Calculations on La<sub>5</sub>Si<sub>5</sub>I<sub>3</sub> [#12] with PBEsol yield a N(E) within ~0.4 eV of E<sub>F</sub> of 0.387 states/eV per atom.
With PBE+D3(BJ), we obtain for Pb<sub>9</sub>TiO<sub>11</sub> [#75] (-0.75% (001) biaxial strain) a conduction-band effective mass of 0.48 m_0.
Calculations on InGaO<sub>3</sub> [#148] (+1.2% (0001) biaxial strain) with GLLB-SC yield a conduction-band effective mass of 0.24 m_0.
With r2SCAN, we obtain for Si<sub>2</sub>CGe [#122] (+2% (001) biaxial strain) a computed minimum vertical band gap of 0.440 eV.